Simulation summary

Formula; Space group; Case; Functional; Remark; ⁹¹Zr isotropic hyperfine coupling constant [MHz]
HfZrO4 (hafnium zirconium oxide); Pc, monoclinic; La_Zr-W_Hf complex, polar orthorhombic phase, Hf and Zr in alternate (001) planes, charge -3, spin 1, about C1 symmetry, nucleus: Zr with 7 O at 2.06 to 2.22 Å, 3.46 Å from the atom with the most spin; PBEsol on HSE06 geometries; "hardly checked against measurements for such a metal; the isotropic part is numerically unsure by about 3 MHz; the isotropic part lacks core polarization"; -8.95
monoclinic ZrO2; P21/c; S on O's site, charge +3, spin 1/2, on the O site with 3 Zr at a mean 2.09 Å, about C1 symmetry, nucleus: Zr with 6 O at 2.03 to 2.30 Å and 1 S at 2.98 Å, 2.98 Å from the atom with the most spin; r²SCAN on HSE06 geometries; "this charge is never the stable one; the isotropic part is numerically unsure by about 3 MHz; the isotropic part lacks core polarization; in a test radical the isotropic part was over 25% off the all-electron value"; -1.48
monoclinic HfO2; -; W_Hf-Zr_Hf complex, charge 0, spin 1, about C1 symmetry, nucleus: Zr with 7 O at 2.04 to 2.27 Å, part of the defect, 3.91 Å from the atom with the most spin; PBEsol on HSE06 geometries; "hardly checked against measurements for such a metal; the isotropic part is numerically unsure by about 3 MHz; the isotropic part lacks core polarization"; 1.60
beta-Ga2O3; C2/m; Zn on Ga's site next to Zr on Ga's site, charge +1, spin 1/2, on the Ga site with 4 O at a mean 1.84 Å and the Ga site with 6 O at a mean 2.00 Å, about C1 symmetry, nucleus: Zr with 6 O at 1.97 to 2.21 Å, part of the defect, 4.67 Å from the atom with the most spin; r²SCAN on HSE06 geometries; "the isotropic part is numerically unsure by about 3 MHz; the isotropic part lacks core polarization; in a test radical the isotropic part was over 25% off the all-electron value"; 0.14